Simulation summary

| compound | symmetry | method | result |
|---|---|---|---|
| KNaTeO3·3H2O | #159 | r²SCAN | largest longitudinal e 0.35 C/m²; largest longitudinal d 11.3 pC/N; largest shear d 11.8 pC/N; size of hydrostatic d 5.0 pC/N; largest longitudinal g 233 mV m/N; largest thickness coupling k2 6.0 % |
| AgMn2InSe4 | I-42m | r²SCAN+rVV10 and HSE06 | largest longitudinal e 0.20 C/m²; largest longitudinal d 5.4 pC/N; largest shear d 10.0 pC/N; size of hydrostatic d 0.0 pC/N; largest longitudinal g 68.1 mV m/N; largest thickness coupling k2 0.6 % |
| Al4B6O15 | #146 | r²SCAN | largest longitudinal e 0.15 C/m²; largest longitudinal d 1.4 pC/N; largest shear d 2.8 pC/N; size of hydrostatic d 0.3 pC/N; largest longitudinal g 29.4 mV m/N; largest thickness coupling k2 0.3 % |
| SrAu2SnS4 | #23 | r²SCAN+rVV10 and r²SCAN | largest longitudinal e 0.49 C/m²; size of hydrostatic d 0.0 pC/N; largest thickness coupling k2 4.6 %; largest clamped film e31f 1.13 C/m²; largest harvesting figure 7.8 GPa |